crystal  case  theory  remark  infrared intensity I_⊥ (per cell, field perpendicular to the surface plane) [km/mol]
otherwise hydrogen-terminated Si(110) surface  band of the Ge-Cl stretch of Cl bonded to Ge (mixed with the motion of the slab's own bonds; one mode per cell) at the reacting site after the step SiH2Cl2(g) → SiH2Cl* + Cl* (at two bonded surface atoms (bare Ge and bare Ge)), simulation cell of 1.3 nm²  r²SCAN+rVV10  not checked against measurements; this method's intensities are noisy on Si and Ge, and weak ones by twofold or more; the product may have lower forms; less sure, as it couples to atoms that were held  5.6
amorphous SiO2 with a surface OH density of 4.1 nm⁻²  band of the Si-O stretch of OH bonded to Si (mixed with the motion of the slab's own bonds; bend of OH bonded to Si; one mode per cell) at the reacting site after the step O-H* + O-SiCl3* → (O)2SiCl2* + HCl (earlier: SiCl4 binds at O-H and loses Cl as HCl), simulation cell of 1.5 nm²  PBEsol  not checked against measurements; one small patch, and a learned potential made the glass; the product may have lower forms  19